Calculated properties

crystal  case  functional  remark  standard Gibbs energy difference (products − reactants) at 25 °C [kJ/mol]
aqueous conversion of [La(C2O4)(OH)(H2O)5] (distorted dodecahedral, singlet, ligand bound by 2 carboxyl O) to [La(C2O4)(OH)(H2O)4] (pentagonal bipyramidal, singlet, ligand bound by 2 carboxyl O)  balanced by liquid water; ligand, in any protonation state: oxalate  r2SCAN-D4/SMD//B3LYP-D4 with no outer waters  not checked against measurements  -1.5
aqueous conversion of [Mn(C2H5O7P2)(OH)(H2O)3]⁻ (octahedral, quintet, ligand bound by 2 phosphoryl O, protonated at alcohol O and phosphoryl O) to [Mn(C2H5O7P2)(OH)(H2O)2]⁻ (square pyramidal, quintet, ligand bound by 2 phosphoryl O, protonated at alcohol O and phosphoryl O)  balanced by liquid water; ligand, in any protonation state: 1-hydroxyethane-1,1-diphosphonate  PBE0-D3(BJ)/SMD//B3LYP-D4 with no outer waters  not checked against measurements  4.9
aqueous conversion of [Sr(C4H4O6)(H2O)6] (dodecahedral, singlet, ligand bound by 2 carboxyl O, protonated at alcohol O ×2) to [Sr(C4H4O6)(H2O)5] (dodecahedral, singlet, ligand bound by 2 alcohol OH and 1 carboxyl O, protonated at coordinated alcohol O ×2)  balanced by liquid water; ligand, in any protonation state: L-tartrate  PBE0-D3(BJ)/SMD//B3LYP-D4 with no outer waters  not checked against measurements  -7.3
aqueous conversion of [VO(NH2OH)(H2O)4]²⁺ (distorted octahedral, doublet, ligand bound by 1 O on N, protonated at amine N) to [VO(NH2OH)(H2O)3]²⁺ (trigonal bipyramidal, doublet, ligand bound by 1 O on N, protonated at amine N)  balanced by liquid water; ligand, in any protonation state: hydroxylamine  PBE0-D3(BJ)/SMD//B3LYP-D4 with no outer waters  not checked against measurements  7.8
aqueous conversion of [Ta(C5H8NO4)(OH)4(H2O)] (octahedral, singlet, ligand bound by 1 carboxyl O, protonated at amine N) to [Ta(C5H7NO4)(OH)3] (octahedral, singlet, ligand bound by 1 amine N and 2 carboxyl O)  balanced by liquid water; ligand, in any protonation state: L-glutamate  ωB97M-V/SMD//B3LYP-D4 with 12 explicit outer waters and a learned potential's vibrations  not checked against measurements; unsure by about 10 kJ/mol  19.0
aqueous conversion of [Sn(C2H3O2)(OH)4(H2O)]⁻ (octahedral, singlet, ligand bound by 1 carboxyl O) to [Sn(C2H3O2)(OH)4]⁻ (octahedral, singlet, ligand bound by 2 carboxyl O)  balanced by liquid water; ligand, in any protonation state: acetate  r2SCAN-D4/SMD//B3LYP-D4 with no outer waters  not checked against measurements  -7.0
aqueous conversion of [Ba(C6H5O7)(H2O)5]⁻ (distorted dodecahedral, singlet, ligand bound by 1 alcohol OH and 2 carboxyl O, protonated at coordinated alcohol O) to [Ba(C6H5O7)(H2O)6]⁻ (capped square antiprismatic, singlet, ligand bound by 3 carboxyl O, protonated at alcohol O)  balanced by liquid water; ligand, in any protonation state: citrate  ωB97M-V/SMD//B3LYP-D4 with no outer waters  not checked against measurements  32.2
aqueous conversion of [Ba(C6H5O2)(H2O)8]⁺ (capped square antiprismatic, singlet, ligand bound by 1 phenolic O, protonated at phenolic O) to [Ba(C6H5O2)(H2O)7]⁺ (dodecahedral, singlet, ligand bound by 1 phenolic O, protonated at phenolic O)  balanced by liquid water; ligand, in any protonation state: catecholate  LC-ωPBE-D3(BJ)/SMD//B3LYP-D4 with no outer waters  not checked against measurements  -16.2